{"formula": "hydroxylated α-cristobalite SiO2(101) with 4.9 single silanols per nm²", "case": "reaction O-H* + SiMe3(NC4H8) → O-SiMe3* + pyrrolidine (first ligand exchange), 1.63 nm² cell", "xc": "r²SCAN+rVV10", "transition-state Bader charge of the reacting O atom [e]": -1.61, "transition-state Bader charge of the reacting H atom [e]": 0.45, "transition-state Bader charge of the reacting Si atom [e]": 2.98, "transition-state Bader charge of the reacting N atom [e]": -1.27}